Simulation summary

r2SCAN+rVV10 run on rhombohedral perovskite LaCuO3(11-20) grown on tetragonal TaMoN(001) finished: W_sep = 3.77 J/m², shortest interatomic distance across the interface = 1.89 Å, work function difference (LaCuO3 minus TaMoN) = 3.23 eV
r2SCAN+rVV10 run on P21/m PbTi3O7(100) on I41/amd TiO2(101) finished: W_sep = 0.893 J/m², shortest interatomic distance across the interface = 1.89 Å, interface dipole = -1.29 eV
r2SCAN+rVV10 run on orthorhombic Sr3Sn2O7(100) grown on orthorhombic BiInO3(110) finished: W_sep = 1.02 J/m², shortest interatomic distance across the interface = 2.17 Å, interface dipole = -1.75 eV
r2SCAN+rVV10 run on orthorhombic TiSi(001) grown on tetragonal FePt(100), lattice match 2 finished: W_sep = 3.88 J/m², shortest interatomic distance across the interface = 2.23 Å, work function difference (TiSi minus FePt) = -0.765 eV
r2SCAN+rVV10 run on tetragonal Sn(100) grown on cubic CoAl(110) finished: W_sep = 2.11 J/m², shortest interatomic distance across the interface = 2.61 Å, work function difference (Sn minus CoAl) = -0.921 eV
r2SCAN+rVV10 run on TiO2-terminated SrTiO3(001) with a Mo(110) overlayer (remark: this method failed a lab check: a work of adhesion's change between two substrates) finished: W_sep = 2.17 J/m², min(W_sep, 2γ_metal) = 2.17 J/m², wetting angle θ = 111 °
r2SCAN+rVV10 run on cubic Ba3SnO(100) grown on tetragonal GeO2(100) (remark: this method failed a lab check: work of separation) finished: W_sep = 1.76 J/m²
r2SCAN+rVV10 run on MgCu2-type YNi2(111) grown on tetragonal GeO2(101) (remark: this method failed a lab check: work of separation) finished: W_sep = 4.55 J/m²
r2SCAN+rVV10 run on Cmc21 WP2(010) on Pm-3n Mo3Si(100) finished: W_sep = 3.22 J/m², shortest interatomic distance across the interface = 2.34 Å, work function difference (WP2 minus Mo3Si) = 0.967 eV
r2SCAN+rVV10 run on cubic SnF3(100) grown on cubic YNiBi(100) finished: W_sep = 1.01 J/m², shortest interatomic distance across the interface = 2.26 Å, interface dipole = 1.04 eV
r2SCAN+rVV10 run on bct In(101) grown on tetragonal Ta2B(001), lattice match 3 finished: W_sep = 2.51 J/m², shortest interatomic distance across the interface = 2.88 Å, work function difference (In minus Ta2B) = -1.15 eV
r2SCAN+rVV10 run on B1 HoAs(100) grown on tetragonal InGaP2(001) [zincblende (100)], lattice match 4 (remark: this method failed a lab check: work of separation) finished: W_sep = 0.754 J/m²
r2SCAN+rVV10 run on α-CaF2(111) grown on hexagonal Li3P(0001) finished: W_sep = 0.401 J/m², shortest interatomic distance across the interface = 1.97 Å, interface dipole = -0.231 eV
r2SCAN+rVV10 run on I4122 CdAs2(100) on R-3c AlF3(0001) finished: W_sep = 0.667 J/m², shortest interatomic distance across the interface = 2.22 Å, interface dipole = -3.07 eV
r2SCAN+rVV10 run on face-centered cubic Au(111) grown on hexagonal Li3P(10-10) (remark: this method failed a lab check: work of separation) finished: W_sep = 1.13 J/m²
r2SCAN+rVV10 run on orthorhombic GeSe(100) grown on trigonal ZrS2(0001) finished: W_sep = 0.319 J/m², shortest interatomic distance across the interface = 3.20 Å, interface dipole = -0.705 eV